First-principles data

compound	case	theory	remark	energy relative to the C adatom [eV]
C incorporated interstitially just under the mixed Co–Si termination of CoSi(100)	1.3 C atoms/nm², most stable site up to 2.15 Å deep	rev-vdW-DF2	this method missed its lab check on pure metals	0.64